Calculations on Y2MgCu2 (P4/mbm) with linear response in LDA yield a maximum Stoner factor of 0.51.